DFT results

r²SCAN+rVV10 predicts that Ca3In2As4 (C2/c) has an electron DOS effective mass of 0.90 mₑ, a CB effective density of states at 300 K of 2.1e+19 cm^-3, a splitting between the lowest and second-lowest conduction bands of 0.04 eV, a mh of 0.28 mₑ, a mh* (DOS) of 0.30 mₑ and an effective DOS Nv (T = 300 K) of 4.2e+18 cm^-3.

r²SCAN+rVV10 gives HgCd3Se4 (Pmn21) an electron DOS effective mass of 0.069 mₑ, a CB effective density of states at 300 K of 4.6e+17 cm^-3, a splitting between the lowest and second-lowest conduction bands of 1.39 eV, a mh of 1.0 mₑ, a mh* (DOS) of 1.5 mₑ and an effective DOS Nv (T = 300 K) of 4.5e+19 cm^-3.

DFT-r2SCAN predicts that Ra3Ir2H12 (P-3m1, No. 164) has an electron DOS effective mass of 1.6 mₑ, a CB effective density of states at 300 K of 4.9e+19 cm^-3, a splitting between the lowest and second-lowest conduction bands of 0.84 eV, a mh of 17 mₑ, a mh* (DOS) of 24 mₑ and an effective DOS Nv (T = 300 K) of 3e+21 cm^-3.

DFT-r2SCAN predicts that Na2Te4O9 (P-1, No. 2) has an electron DOS effective mass of 1.4 mₑ, a CB effective density of states at 300 K of 4.4e+19 cm^-3, a splitting between the lowest and second-lowest conduction bands of 0.28 eV, a mh of 3.6 mₑ, a mh* (DOS) of 5.4 mₑ and an effective DOS Nv (T = 300 K) of 3.1e+20 cm^-3.

DFT-r2SCAN predicts that dolomite-type MgSn(BO3)2 has an electron DOS effective mass of 0.75 mₑ, a CB effective density of states at 300 K of 1.6e+19 cm^-3, a splitting between the lowest and second-lowest conduction bands of 2.70 eV, a mh of 3.4 mₑ, a mh* (DOS) of 13 mₑ and an effective DOS Nv (T = 300 K) of 1.1e+21 cm^-3.

DFT-r2SCAN predicts that Cs3Cd2SnF9 (P-3m1, No. 164) has an electron DOS effective mass of 0.52 mₑ, a CB effective density of states at 300 K of 9.5e+18 cm^-3, a splitting between the lowest and second-lowest conduction bands of 1.44 eV, a mh of 1.6 mₑ, a mh* (DOS) of 2.6 mₑ and an effective DOS Nv (T = 300 K) of 1e+20 cm^-3.

r²SCAN+rVV10 gives K5Pb3As3 (Pnma, No. 62) an electron DOS effective mass of 1.5 mₑ, a CB effective density of states at 300 K of 4.4e+19 cm^-3, a splitting between the lowest and second-lowest conduction bands of 0.00 eV, a mh of 0.43 mₑ, a mh* (DOS) of 0.84 mₑ and an effective DOS Nv (T = 300 K) of 1.9e+19 cm^-3.

r²SCAN+rVV10 predicts that PbBrCl (R-3m, No. 166) has an electron DOS effective mass of 0.90 mₑ, a CB effective density of states at 300 K of 2.1e+19 cm^-3, a splitting between the lowest and second-lowest conduction bands of 0.14 eV, a mh of 2.6 mₑ, a mh* (DOS) of 6.3 mₑ and an effective DOS Nv (T = 300 K) of 4e+20 cm^-3.

DFT-r2SCAN predicts that double perovskite Sr2CuTeO6 has an electron DOS effective mass of 18 mₑ, a CB effective density of states at 300 K of 1.8e+21 cm^-3, an energy difference from the first conduction band to the next with the same spin of 1.60 eV, a mh of 1.6 mₑ, a mh* (DOS) of 1.7 mₑ and an effective DOS Nv (T = 300 K) of 5.5e+19 cm^-3.

DFT-r2SCAN predicts that CaBi2S2F4 (I4/mmm, No. 139) has an electron DOS effective mass of 0.59 mₑ, a CB effective density of states at 300 K of 1.1e+19 cm^-3, a splitting between the lowest and second-lowest conduction bands of 1.92 eV, a mh of 0.45 mₑ, a mh* (DOS) of 3.0 mₑ and an effective DOS Nv (T = 300 K) of 1.3e+20 cm^-3.

r²SCAN+rVV10 gives C12H32Se2Si4 (P-1, No. 2) an electron DOS effective mass of 1.5 mₑ, a CB effective density of states at 300 K of 4.5e+19 cm^-3, a splitting between the lowest and second-lowest conduction bands of 0.32 eV, a mh of 6.9 mₑ, a mh* (DOS) of 9.6 mₑ and an effective DOS Nv (T = 300 K) of 7.4e+20 cm^-3.

r²SCAN+rVV10 predicts that Ba14Sn3As12 (R3, No. 146) has an electron DOS effective mass of 7.1 mₑ, a CB effective density of states at 300 K of 4.8e+20 cm^-3, a splitting between the lowest and second-lowest conduction bands of 0.04 eV, a mh of 13 mₑ, a mh* (DOS) of 9.8 mₑ and an effective DOS Nv (T = 300 K) of 7.7e+20 cm^-3.

r²SCAN+rVV10 predicts that HAsTeO5 (P2_1/c, No. 14) has an electron DOS effective mass of 1.6 mₑ, a CB effective density of states at 300 K of 5.2e+19 cm^-3, a splitting between the lowest and second-lowest conduction bands of 0.00 eV, a mh of 6.1 mₑ, a mh* (DOS) of 13 mₑ and an effective DOS Nv (T = 300 K) of 1.2e+21 cm^-3.

r²SCAN+U predicts that Ti3O5F (P-1, No. 2) has an electron DOS effective mass of 4.5 mₑ, a CB effective density of states at 300 K of 2.4e+20 cm^-3, an energy difference from the first conduction band to the next with the same spin of 0.05 eV, an energy distance to the bottom of the conduction band of opposite spin of 0.06 eV, a mh of 4.5 mₑ and a mh* (DOS) of 3.8 mₑ.

r²SCAN+rVV10 predicts that C10H12I8N2Te (C2/c) has an electron DOS effective mass of 3.5 mₑ, a CB effective density of states at 300 K of 1.6e+20 cm^-3, a splitting between the lowest and second-lowest conduction bands of 0.00 eV, a mh of 1.2 mₑ, a mh* (DOS) of 3.0 mₑ and an effective DOS Nv (T = 300 K) of 1.3e+20 cm^-3.

r²SCAN+U gives YBi2NiO6 (R3, No. 146) an electron DOS effective mass of 17 mₑ, a CB effective density of states at 300 K of 1.7e+21 cm^-3, an energy difference from the first conduction band to the next with the same spin of 2.83 eV, a mh of 11 mₑ, a mh* (DOS) of 10 mₑ and an effective DOS Nv (T = 300 K) of 8.5e+20 cm^-3.

r²SCAN+rVV10 gives Zn2Sn2Sb3P (C2, No. 5) an electron DOS effective mass of 0.14 mₑ, a CB effective density of states at 300 K of 1.3e+18 cm^-3, a splitting between the lowest and second-lowest conduction bands of 0.34 eV, a mh of 0.23 mₑ, a mh* (DOS) of 0.45 mₑ and an effective DOS Nv (T = 300 K) of 7.5e+18 cm^-3.

DFT-r2SCAN predicts that AgAlGe2O6 (C2/c, No. 15) has an electron DOS effective mass of 0.41 mₑ, a CB effective density of states at 300 K of 6.7e+18 cm^-3, a splitting between the lowest and second-lowest conduction bands of 2.31 eV, a mh of 4.6 mₑ, a mh* (DOS) of 4.2 mₑ and an effective DOS Nv (T = 300 K) of 2.2e+20 cm^-3.

r²SCAN+rVV10 predicts that Sr3Th2ZrP6 (C2/m) has an electron DOS effective mass of 0.61 mₑ, a CB effective density of states at 300 K of 1.2e+19 cm^-3, a splitting between the lowest and second-lowest conduction bands of 0.64 eV, a mh of 0.47 mₑ, a mh* (DOS) of 0.76 mₑ and an effective DOS Nv (T = 300 K) of 1.6e+19 cm^-3.

r²SCAN+rVV10 gives TlYGeS4 (P2_1/m, No. 11) an electron DOS effective mass of 1.6 mₑ, a CB effective density of states at 300 K of 5.2e+19 cm^-3, a splitting between the lowest and second-lowest conduction bands of 0.35 eV, a mh of 1.2 mₑ, a mh* (DOS) of 1.7 mₑ and an effective DOS Nv (T = 300 K) of 5.8e+19 cm^-3.

r²SCAN+rVV10 predicts that Rb2SnSbH (P2_1/m, No. 11) has an electron DOS effective mass of 0.43 mₑ, a CB effective density of states at 300 K of 7e+18 cm^-3, a splitting between the lowest and second-lowest conduction bands of 0.42 eV, a mh of 0.57 mₑ, a mh* (DOS) of 0.75 mₑ and an effective DOS Nv (T = 300 K) of 1.6e+19 cm^-3.

DFT-r2SCAN gives Na4Sc3PuS8 (R-3m, No. 166) an electron DOS effective mass of 5.5 mₑ, a CB effective density of states at 300 K of 3.2e+20 cm^-3, an energy difference from the first conduction band to the next with the same spin of 0.00 eV, an energy distance to the bottom of the conduction band of opposite spin of 0.09 eV, a mh of 17 mₑ and a mh* (DOS) of 5.7 mₑ.

r²SCAN+U gives ScCr3O9 (Cc, No. 9) an electron DOS effective mass of 6.3 mₑ, a CB effective density of states at 300 K of 4e+20 cm^-3, an energy difference from the first conduction band to the next with the same spin of 0.07 eV, a mh of 14 mₑ, a mh* (DOS) of 12 mₑ and an effective DOS Nv (T = 300 K) of 1e+21 cm^-3.

r²SCAN+U predicts that LiBaCrF6 (P21/c) has an electron DOS effective mass of 13 mₑ, a CB effective density of states at 300 K of 1.1e+21 cm^-3, an energy difference from the first conduction band to the next with the same spin of 0.00 eV, an energy distance to the bottom of the conduction band of opposite spin of 0.84 eV, a mh of 40 mₑ and a mh* (DOS) of 21 mₑ.